Calculated properties

We ran PET-OMat-S (machine-learned potential) on a substitutional Ge impurity at the As site (Ge_{As}) (next to 3 Ga and 1 In) in As2Ga4In3Sb5 (P1, no. 1) (substituted fraction x = 1/4) and found that its energy of substitution is 0.62 eV.
We ran SCAN+rVV10 on the (11-20) surface plane of In3Pd2 (P-3m1, no. 164) (9.1 Å thin film) (remark: doubtful: it includes the strain energy of another functional's geometry) and found that its surface energy γ is 1.09 J/m^2.
We ran HSE06 on In5P3S3 (Pmm2, no. 25) and found that its calculated E_gap is 1.80 eV.
When Cs2LiDyBr6 (P4/mmm) is calculated with PET-OMat-S (machine-learned potential), the stiffness matrix element C44 is 9.80 GPa, the frequency of the highest optical mode at Γ in the computed cell is 185.6 1/cm, the Poisson's ratio (Hill) is 0.255, the polycrystalline P-wave velocity is 2.535 km s⁻¹, the transverse sound velocity vt of the polycrystalline aggregate is 1.454 km s⁻¹ and the Debye temperature (elastic) is 145.7 K.
We ran r2SCAN on a neutral Ni-on-Ir antisite (Ni_{Ir}) in IrNi5 (P-62m, no. 189) (36 atoms per supercell) (remark: doubtful) and found that its M_tot per cell is 28.1 Bohr magnetons.
When the (001) surface plane of AlCaGaIr (C2/m, no. 12) (14.2 Å thin film) is calculated with vdW-DF-cx (remark: doubtful: it includes the strain energy of another functional's geometry), the surface energy γ is 1.32 J/m^2.
When H substituting for O (site 5 of 5) in monoclinic Y2O3 (C2/m) (1 in 18) is calculated with PBEsol, the energy of substitution is 5.89 eV.
We ran mBEEF on Al4CdSSb4 (R3m, no. 160) and found that its effective mass of electrons is 0.18 m_e.
When Sc2PSb (C2/m) is calculated with HSEsol+SOC, the electronic DOS in a window of about ±0.4 eV centered on the Fermi energy is 0.163 states/eV per atom.
When a neutral N vacancy (site 3 of 5) in Ta3W5C3N5 (Pm) (32-atom cell) is calculated with r2SCAN, the average outward movement of the atoms coordinating the defect site is -0.063 Å and the largest displacement of a host atom is 0.126 Å.
We ran HSEsol on a substitutional Si impurity at the Ge site (Si_{Ge}) (next to 3 Ge, 2 Ni, 2 Pd and 2 Zr) in Ge4NiPdZr2 (Pm, no. 6) (substituted fraction x = 1/16) and found that its electronic DOS in a window of about ±0.4 eV centered on the Fermi energy is 0.255 states/eV per atom.
When the (110) surface plane of HfIr2Mn (Fm-3m, no. 225) (6.7 Å thin film) is calculated with r²SCAN+rVV10, the magnetic moment per atom is 1.09 μ_B/atom.
When the (010) surface plane of I5InTl4 (Immm, no. 71) (3.4 Å thin film) is calculated with HSE06, the EA is 2.35 eV.
We ran r2SCAN on a neutral Al vacancy (V_{Al}) in a sheet of AlClS (36 atoms per supercell) (remark: doubtful) and found that its valence band maximum below the vacuum level is 8.25 eV.
We ran r2SCAN on the (110) surface plane of InIr4Y5 (P4/mmm, no. 123) (4.7 Å thin film) and found that its average nearest-neighbor distance ⟨dNN⟩ is 2.778 Å, its slab thickness between the outermost nuclei is 2.568 Å and its separation of the closest pair of atoms is 2.723 Å.
We ran SCAN+rVV10 on an atomically thin sheet of CaITeTl (R3m, no. 160) (1-layer) (remark: doubtful) and found that its EA is 3.59 eV.
When the (010) surface plane of AgCrSrTe3 (P21/m, no. 11) (8.4 Å thin film) is calculated with HSEsol, the magnetic moment per atom is 0.50 μ_B/atom.
When the (11-20) surface plane of Mo3Ti2 (R-3m, no. 166) (13.2 Å thin film) is calculated with rVV10, the electronic DOS in a window of about ±0.2 eV centered on the Fermi energy is 1.038 states/eV per atom.
We ran r2SCAN on a neutral Cr-on-Co antisite in CrMn2Co (P4/mmm) (32-atom cell) (remark: doubtful: a label or description may not fit the structure that was computed) and found that its average outward movement of the atoms coordinating the defect site is 0.031 Å.
We ran r²SCAN+SOC on the (001) surface plane of Ge2Hf2NbTa (Immm, no. 71) (22.0 Å thin film) and found that its electron work function is 3.17 eV.
We ran HSE06 on a substitutional C impurity at the N site (C_{N}) (next to 1 Ga and 3 In) in AsGaInN (Cm, no. 8) (substituted fraction x = 1/8) and found that its electronic DOS in a window of about ±0.4 eV centered on the Fermi energy is 0.119 states/eV per atom.
When Ga substituting for In in CuAu-ordered CuInS2 (P-4m2) (1 in 8) is calculated with HSE06, the calculated widest band gap in the vicinity of the Fermi level is 1.262 eV and the calculated highest occupied to lowest unoccupied eigenvalue gap is 1.262 eV. Experimentally, undoped CuInS2 (chalcopyrite, I-42d) has a band gap of 1.5 eV.
We ran LDA on Ti8MoSi3C3 (P1) (close pair) (remark: doubtful: it includes the strain energy of another functional's geometry) and found that its pair interaction energy (negative = attractive) is -0.011 eV.
We ran rVV10 on ordered AtBr0.5Cl2.5 (Cm, no. 8) and found that its average Cl nearest-neighbor distance is 2.585 Å and its average Br nearest-neighbor distance is 2.932 Å.